Computed values

tin(IV) pyrophosphate (SnP₂O₇) (P2₁2₁2₁) | G0W0 with spin-orbit coupling | computed bandgap energy 7.42 eV
potassium cadmium trichloride (KCdCl₃) (Pnma) | HSE06 | computed bandgap energy 4.03 eV